Calculated properties

HSE06-D3(BJ)//r²SCAN+rVV10 predicts that the reaction Ge2H6(g) → GeH3* + GeH3* (dissociative adsorption; the two halves go to facing atoms of two dimer rows) at whichever two nearby dimer atoms give the lowest path (bare Si and bare Si) on adsorbate-free Si(001)-(2×1) (surface cell area 2.36 nm²) (remark: not checked against measurements) has an adsorption energy before reaction, E(adsorbed) − E(separated) of -0.92 eV and a reaction energy relative to the separated reactants, product at the best site found of -2.76 eV.
HSE06-D3(BJ)//r²SCAN+rVV10 predicts that the reaction O-H* + SiPh(OMe)3 → O-Si(OMe)3* + C6H6 (first ligand exchange) on α-cristobalite SiO₂(101) with 4.9 single Si-OH groups per nm² (surface cell area 1.63 nm²) (remark: not checked against measurements) has an adsorption energy before reaction, E(adsorbed) − E(separated) of -1.19 eV, a reaction energy with both reactants and products at infinite separation of -2.03 eV, an energy change from separated reactants to products still adsorbed on the surface of -2.26 eV and an energy of desorption of the gaseous product of 0.24 eV.